Computed values

- amorphous phase of InGaZnO4 (3 K/ps quench), Zn atom (bonded to 4 O; 2.07 Å from the defect) at an O vacancy (charge +2; the missing O was bonded to 1 In, 1 Ga and 2 Zn; nearest metals Zn at 2.1 Å, Zn at 2.3 Å, In at 2.5 Å, Zn at 3.0 Å and Ga at 3.1 Å): DFT (r2SCAN) (remark: not checked against measurements; a learned potential made the glass; includes a lasting rearrangement of the glass; without the cell's charged background, about 0.2 eV higher per unit of positive charge; with the core hole its sign may differ) initial-state ΔBE(Zn 1s) vs. the Zn mean in the defect-free film 0.70 eV, ΔE_B(Zn 1s, initial state) with respect to the same site in the defect-free cell 0.40 eV